Simulation summary

[MS-PBEl] orthorhombic BiSr8Sb3O2 in Amm2, orthorhombic (remark: doubtful: it includes the strain energy of another functional's geometry): mixing enthalpy with respect to I4/mmm Sr4Bi2O and I4/mmm Sr4Sb2O = -1.336 meV atom⁻¹